Simulation summary

We ran r²SCAN on an extra H atom at the dangling bond of a Si atom bound to three C atoms in the vicinity of the Al2O3/4H-SiC(0001) interface (0.9 Å into the 4H-SiC from interface 1, the Si face, (0001), of 4H-SiC against Al2O3) (remark: one site in one model; a lower structure may be missing; the same calculation in HSE06 missed its lab check) and found that its H binding energy at fixed charge state q = 0 (free-atom reference, positive = bound) is 3.93 eV, its binding energy with respect to free atomic hydrogen (positive when bound) for EF at the valence band edge of 4H-SiC is 2.80 eV, its E_bind(H) (isolated-atom reference, exothermic positive, EF at midgap of 4H-SiC) is 3.93 eV and its H binding energy Eb (free-atom reference, positive if bound, EF at the 4H-SiC CBM) is 3.46 eV.
When an N dangling bond (backed by two Si) with added H near the interface of Si3N4 on Si(001) (4.4 Å into the amorphous Si3N4 from interface 1) is calculated with HISS (remark: one site in one model; a lower structure may be missing; not checked against measurements), the H binding energy at fixed charge state q = 0 (free-atom reference, positive = bound) is 4.72 eV, the energy gained on binding a free hydrogen atom when the Fermi level lies at the valence band maximum of silicon is 4.72 eV, the H binding energy with respect to the isolated atom, Fermi energy at the centre of the Si band gap (positive if binding is favourable) is 4.12 eV and the binding energy relative to an isolated H atom with the Fermi level at the Si conduction band minimum (positive = bound) is 3.42 eV.
When substitutional aluminum (Al_Ga) with additional hydrogen near the a-HfO2/a-InGaZnO4 heterointerface (1.0 Å into the amorphous InGaZnO4 from interface 1) is calculated with HISS (remark: one site in one model; not checked against measurements), the binding energy of H relative to a free H atom (positive if bound), Fermi level at the VBM of amorphous InGaZnO4 is 6.82 eV, the E_bind of H (isolated-atom reference, positive = stable against loss of the atom), EF at mid-gap of amorphous InGaZnO4 is 5.05 eV and the hydrogen binding energy (positive when bound, relative to the free atom) for EF at the bottom of the conduction band of amorphous InGaZnO4 is 3.27 eV.
We ran r²SCAN on nitrogen in place of oxygen plus added hydrogen close to where amorphous Al2O3 meets the (001) surface of bixbyite-phase In2O3 (2.5 Å into the bixbyite In2O3 from interface 1) (remark: one site in one model; not checked against measurements) and found that its H binding energy at fixed charge state q = 0 (free-atom reference, positive = bound) is 4.22 eV, its binding energy with respect to free atomic hydrogen for a mid-gap Fermi level in bixbyite-type In2O3 (positive means favourable) is 4.22 eV and its binding energy relative to an isolated H atom with the Fermi level at the conduction band minimum of bixbyite In2O3 (positive = bound) is 3.71 eV.
When V_O–H complex near the a-Al2O3/a-In3GaZn2O8 interface (5.2 Å into the amorphous Al2O3 from interface 1) is calculated with HISS (remark: one site in one model; a nearby site is lower; a lower state of another sort isn't counted; a lower structure may be missing; the passivant doesn't stay bonded at the defect; includes a wider rearrangement of the stack; not checked against measurements), the binding energy of H relative to a free H atom (positive if bound), Fermi level at the VBM of amorphous In3GaZn2O8 is 6.36 eV, the E_bind of H (isolated-atom reference, positive = stable against loss of the atom), EF at mid-gap of amorphous In3GaZn2O8 is 4.77 eV and the hydrogen binding energy (positive when bound, relative to the free atom) for EF at the bottom of the conduction band of amorphous In3GaZn2O8 is 3.18 eV.
We ran HISS on substitutional nitrogen (N_O) with additional hydrogen near the a-HfO2/a-InGa3Zn2O8 heterointerface (6.4 Å into the amorphous InGa3Zn2O8 from interface 1) (remark: one site in one model; the passivant doesn't stay bonded at the defect; its depth differs with its charge; not checked against measurements) and found that its H binding energy at fixed charge state q = +1 (free-atom reference, positive = bound) is 4.31 eV.
When V_O–H complex near the a-Al2O3/a-InGaZnO4 interface (0.6 Å into the amorphous Al2O3 from interface 1) is calculated with r²SCAN (remark: one site in one model; a lower structure may be missing; the passivant doesn't stay bonded at the defect; its depth differs with its charge; not checked against measurements), the binding energy of H relative to a free H atom (positive if bound), Fermi level at the VBM of amorphous InGaZnO4 is 4.47 eV, the E_bind of H (isolated-atom reference, positive = stable against loss of the atom), EF at mid-gap of amorphous InGaZnO4 is 3.72 eV and the hydrogen binding energy (positive when bound, relative to the free atom) for EF at the bottom of the conduction band of amorphous InGaZnO4 is 2.96 eV.
We ran HSE06 on B on Si's site with added H near the interface of HfO2/SiO2 on Si0.75Ge0.25(001) strained to Si (3.1 Å into the Si0.75Ge0.25 from interface 1, the upper (001) face of Si0.75Ge0.25 against SiO2) (remark: one site in one model; not checked against measurements) and found that its H binding energy at fixed charge state q = -1 (free-atom reference, positive = bound) is 1.25 eV, its energy cost of removing the bound H as a free atom with the Fermi energy at the valence band edge Ev of Si0.75Ge0.25 is 2.18 eV, its BE w.r.t. free H atom (positive = bound, midgap EF in Si0.75Ge0.25) is 1.72 eV and its binding energy relative to an isolated H atom with the Fermi level at the conduction band minimum of Si0.75Ge0.25 (positive = bound) is 1.26 eV.
When an O vacancy with added H near the interface of amorphous HfO2 on amorphous InGaZn4O7 (0.9 Å into the amorphous InGaZn4O7 from interface 2) is calculated with HISS (remark: one site in one model; a nearby site is lower; a lower state of another sort isn't counted; a lower structure may be missing; the passivant doesn't stay bonded at the defect; its depth differs with its charge; not checked against measurements), the binding energy of H relative to a free H atom (positive if bound), Fermi level at the VBM of amorphous InGaZn4O7 is 5.96 eV.
We ran HSE06 on a Si dangling bond (backed by two Si and one Ge) with added H near the interface of SiO2 on Si0.75Ge0.25(110) strained to Si (0.9 Å into the Si0.75Ge0.25 from interface 2) (remark: one site in one model; a lower structure may be missing; this method missed its lab check) and found that its H binding energy at fixed charge state q = 0 (free-atom reference, positive = bound) is 3.31 eV, its energy cost of removing the bound H as a free atom with the Fermi energy at the valence band edge Ev of Si0.75Ge0.25 is 3.31 eV, its BE w.r.t. free H atom (positive = bound, midgap EF in Si0.75Ge0.25) is 3.31 eV and its binding energy relative to an isolated H atom with the Fermi level at the conduction band minimum of Si0.75Ge0.25 (positive = bound) is 3.31 eV.
We ran r²SCAN on an As dangling bond (backed by one Al, one Ga and one In) with added H near the interface of Al2O3 on As-terminated In0.5Ga0.5As(001) (0.8 Å into the In0.5Ga0.5As from interface 2, the lower As-terminated (001) face of In0.5Ga0.5As against Al2O3) (remark: one site in one model; the defect moves or rebonds away from this site; a lower structure may be missing; not checked against measurements) and found that its energy cost of removing the bound H as a free atom with the Fermi energy at the valence band edge Ev of In0.5Ga0.5As is 2.41 eV and its BE w.r.t. free H atom (positive = bound, midgap EF in In0.5Ga0.5As) is 2.51 eV.
We ran HISS on a C dangling bond with three Si neighbors and an added H atom near the polar 4H-SiC/SiO2 interface (0.9 Å into the 4H-SiC from interface 2, the C face, (000-1), of 4H-SiC against SiO2) (remark: one site in one model; a lower structure may be missing; the same calculation in HSE06 missed its lab check) and found that its H binding energy at fixed charge state q = 0 (free-atom reference, positive = bound) is 4.45 eV, its binding energy with respect to free atomic hydrogen (positive when bound) for EF at the valence band edge of 4H-SiC is 4.45 eV, its E_bind(H) (isolated-atom reference, exothermic positive, EF at midgap of 4H-SiC) is 4.45 eV and its H binding energy Eb (free-atom reference, positive if bound, EF at the 4H-SiC CBM) is 3.08 eV.